With r²SCAN, we obtain for Lu2(CN2)3 (R-3c, No. 167) a 11 component of the elastic stiffness tensor in Voigt notation of 85.5 GPa, a 12 component of the elastic stiffness tensor in Voigt notation of 54.6 GPa, a 13 component of the elastic stiffness tensor in Voigt notation of 76.2 GPa, a 33 component of the elastic stiffness tensor in Voigt notation of 319 GPa, a 44 component of the elastic stiffness tensor in Voigt notation of 24.5 GPa and a 14 component of the elastic stiffness tensor in Voigt notation of 2.4 GPa.

With r2SCAN+rVV10, we obtain for TaMo2Te6 (C2/m) a 11 component of the elastic stiffness tensor in Voigt notation of 32.4 GPa, a 12 component of the elastic stiffness tensor in Voigt notation of 21.1 GPa, a 13 component of the elastic stiffness tensor in Voigt notation of 25.9 GPa, a 22 component of the elastic stiffness tensor in Voigt notation of 121 GPa, a 23 component of the elastic stiffness tensor in Voigt notation of 15.5 GPa and a 33 component of the elastic stiffness tensor in Voigt notation of 113 GPa.

Calculations on Ti3RhIr2 (Cmmm, No. 65) with r²SCAN yield a 11 component of the elastic stiffness tensor in Voigt notation of 321 GPa, a 12 component of the elastic stiffness tensor in Voigt notation of 202 GPa, a 13 component of the elastic stiffness tensor in Voigt notation of 176 GPa, a 22 component of the elastic stiffness tensor in Voigt notation of 322 GPa, a 23 component of the elastic stiffness tensor in Voigt notation of 175 GPa and a 33 component of the elastic stiffness tensor in Voigt notation of 337 GPa.

Calculations on SrNi2In9 (P6/mmm, No. 191) with r²SCAN yield a 11 component of the elastic stiffness tensor in Voigt notation of 84.5 GPa, a 12 component of the elastic stiffness tensor in Voigt notation of 63.8 GPa, a 13 component of the elastic stiffness tensor in Voigt notation of 32.6 GPa, a 33 component of the elastic stiffness tensor in Voigt notation of 93.3 GPa and a 44 component of the elastic stiffness tensor in Voigt notation of 14.1 GPa.

With r2SCAN+U+rVV10, we obtain for Co(N2H5)2(SO4)2 (P-1, No. 2) a 45 component of the elastic stiffness tensor in Voigt notation of 1.8 GPa, a 46 component of the elastic stiffness tensor in Voigt notation of 4.2 GPa and a 56 component of the elastic stiffness tensor in Voigt notation of 3.3 GPa.

Calculations on Hf5MoN6 (C2/m) with r²SCAN yield a 44 component of the elastic stiffness tensor in Voigt notation of 202 GPa, a 55 component of the elastic stiffness tensor in Voigt notation of 194 GPa, a 66 component of the elastic stiffness tensor in Voigt notation of 150 GPa, a 15 component of the elastic stiffness tensor in Voigt notation of -67.5 GPa, a 25 component of the elastic stiffness tensor in Voigt notation of 59.0 GPa and a 35 component of the elastic stiffness tensor in Voigt notation of -11.8 GPa.

With r²SCAN, we obtain for Sr2B5O9(OH)·H2O (P1) a 24 component of the elastic stiffness tensor in Voigt notation of 0.5 GPa, a 25 component of the elastic stiffness tensor in Voigt notation of 2.2 GPa, a 26 component of the elastic stiffness tensor in Voigt notation of 5.1 GPa, a 34 component of the elastic stiffness tensor in Voigt notation of 17.6 GPa, a 35 component of the elastic stiffness tensor in Voigt notation of 9.0 GPa and a 36 component of the elastic stiffness tensor in Voigt notation of 6.9 GPa.

With r²SCAN, we obtain for CaMnCoAs2 (Cm, No. 8) a 11 component of the elastic stiffness tensor in Voigt notation of 89.4 GPa, a 12 component of the elastic stiffness tensor in Voigt notation of 47.2 GPa, a 13 component of the elastic stiffness tensor in Voigt notation of 27.7 GPa, a 22 component of the elastic stiffness tensor in Voigt notation of 119 GPa, a 23 component of the elastic stiffness tensor in Voigt notation of 25.7 GPa and a 33 component of the elastic stiffness tensor in Voigt notation of 100 GPa.

Calculations on TaRuSb (F-43m) with r²SCAN yield a 11 component of the elastic stiffness tensor in Voigt notation of 293 GPa, a 12 component of the elastic stiffness tensor in Voigt notation of 141 GPa and a 44 component of the elastic stiffness tensor in Voigt notation of 79.0 GPa.

With r²SCAN, we obtain for NbWB (Cmcm) a 44 component of the elastic stiffness tensor in Voigt notation of 164 GPa, a 55 component of the elastic stiffness tensor in Voigt notation of 207 GPa and a 66 component of the elastic stiffness tensor in Voigt notation of 178 GPa.

With r²SCAN, we obtain for ScPt5Sb (P4/mmm, No. 123) a 11 component of the elastic stiffness tensor in Voigt notation of 270 GPa, a 12 component of the elastic stiffness tensor in Voigt notation of 148 GPa, a 13 component of the elastic stiffness tensor in Voigt notation of 159 GPa, a 33 component of the elastic stiffness tensor in Voigt notation of 265 GPa, a 44 component of the elastic stiffness tensor in Voigt notation of 85.3 GPa and a 66 component of the elastic stiffness tensor in Voigt notation of 99.4 GPa.

Calculations on Pd2CuGa6 (P-3m1, No. 164) with r²SCAN yield a 11 component of the elastic stiffness tensor in Voigt notation of 137 GPa, a 12 component of the elastic stiffness tensor in Voigt notation of 87.4 GPa, a 13 component of the elastic stiffness tensor in Voigt notation of 83.0 GPa, a 33 component of the elastic stiffness tensor in Voigt notation of 162 GPa, a 44 component of the elastic stiffness tensor in Voigt notation of 26.8 GPa and a 14 component of the elastic stiffness tensor in Voigt notation of -8.2 GPa.